Calculated properties

Calculations on BaRh2In (space group R-3m) with GGA-PBEsol yield a density of states N(E) averaged over approximately E$_{F}$ ± 0.4 eV of 0.725 states/eV per atom. Calculations on trigonal Mo2 S5 Se3 Ta2 (space group P3m1) with optB88-vdW yield a density of states N(E) averaged over approximately E$_{F}$ ± 0.4 eV of 0.370 states/eV per atom. Calculations on Ta5NbAs3P3 (space group P3m1) with optB88-vdW yield a density of states N(E) averaged over approximately E$_{F}$ ± 0.4 eV of 0.234 states/eV per atom. Calculations on tetragonal Au16 Cu15 Mo1 (space group I4/mmm) with r²SCAN+SOC yield a density of states N(E) averaged over approximately E$_{F}$ ± 0.4 eV of 0.381 states/eV per atom.